{"compound": "TaRe intermetallic", "space_group": "Cmmm", "method": "GGA-PBE", "mean density of states in a window of roughly ±0.2 eV centred on EF [states/eV per atom]": 0.510, "average Fermi velocity [10⁵ m/s]": 7.034}
{"compound": "CoAgSn2", "space_group": "Pmn21", "system": "(010) surface, 20.7 Å film", "method": "WC", "mean density of states in a window of roughly ±0.2 eV centred on EF [states/eV per atom]": 0.607}
{"compound": "strontium hafnium telluride (SrHfTe6)", "space_group": "Amm2", "system": "atomically thin sheet, 1-layer", "method": "LDA+SOC", "mean density of states in a window of roughly ±0.2 eV centred on EF [states/eV per atom]": 0.370}
{"compound": "IrCu2Al3 intermetallic", "space_group": "Cmmm", "system": "(010) slab, 6.3 Å thick film", "method": "optB88-vdW", "mean density of states in a window of roughly ±0.2 eV centred on EF [states/eV per atom]": 0.356}
{"compound": "In6Al intermetallic", "system": "(100)-oriented film, around 12 Å in thickness", "method": "r²SCAN", "mean density of states in a window of roughly ±0.2 eV centred on EF [states/eV per atom]": 0.451}
{"compound": "PdNi intermetallic", "space_group": "C2/m", "system": "(001) slab, 17.3 Å thick film", "method": "GGA-PBEsol", "mean density of states in a window of roughly ±0.2 eV centred on EF [states/eV per atom]": 1.526, "spin polarization P close to the Fermi level [%]": -75.73, "highest spin moment of any atom [μ_B]": 0.853}
{"compound": "vanadium tin selenide (VSnSe4)", "space_group": "P2/m", "system": "atomically thin sheet, number of layers: 2", "method": "vdW-DF-cx", "mean density of states in a window of roughly ±0.2 eV centred on EF [states/eV per atom]": 0.495, "spin polarization P close to the Fermi level [%]": 45.39, "highest spin moment of any atom [μ_B]": 0.891}
{"compound": "GaAl", "space_group": "C2/m", "method": "GGA-PBEsol", "mean density of states in a window of roughly ±0.2 eV centred on EF [states/eV per atom]": 0.387, "average Fermi velocity [10⁵ m/s]": 12.93}
{"compound": "palladium ditelluride (PdTe2)", "system": "(10-10)-oriented film, around 11 Å in thickness", "method": "GGA-PBE", "remark": "doubtful", "mean density of states in a window of roughly ±0.2 eV centred on EF [states/eV per atom]": 0.323}
{"compound": "D022 titanium trialuminide", "system": "(100) slab, 5.7 Å thick film", "method": "GGA-PBEsol", "mean density of states in a window of roughly ±0.2 eV centred on EF [states/eV per atom]": 0.882}
{"compound": "titanium disulfide (TiS2)", "space_group": "P-3m1", "system": "atomically thin sheet, 1-layer", "method": "DFT-LDA", "mean density of states in a window of roughly ±0.2 eV centred on EF [states/eV per atom]": 0.182}
{"compound": "Hf3S2Se2Te2", "space_group": "C2/m", "method": "DFT-LDA", "remark": "doubtful: the average over energy may be far from the value at the Fermi level itself, and can even change the other way", "mean density of states in a window of roughly ±0.2 eV centred on EF [states/eV per atom]": 0.116}
{"compound": "Ti2NbCN2", "space_group": "Immm", "method": "WC", "mean density of states in a window of roughly ±0.2 eV centred on EF [states/eV per atom]": 0.368}
{"compound": "ruthenium dioxide (RuO2)", "space_group": "P42/mnm", "system": "(100) slab, 6.7 Å thick film", "method": "GGA-PBEsol", "mean density of states in a window of roughly ±0.2 eV centred on EF [states/eV per atom]": 0.710}
{"compound": "rhombohedral nickel subsulfide", "method": "GGA-PBEsol", "mean density of states in a window of roughly ±0.2 eV centred on EF [states/eV per atom]": 0.384}
{"compound": "hcp Ni", "space_group": "P63/mmc", "system": "(10-10) surface, 10.6 Å film", "method": "DFT-LDA", "mean density of states in a window of roughly ±0.2 eV centred on EF [states/eV per atom]": 1.925, "spin polarization P close to the Fermi level [%]": -81.42, "highest spin moment of any atom [μ_B]": 0.684}